First-principles data

Q: What does optPBE-vdW give for monoclinic Cd1 Pb1 S6 Sn4 in #10?
A: The formation energy from the elements is -0.6 eV atom⁻¹.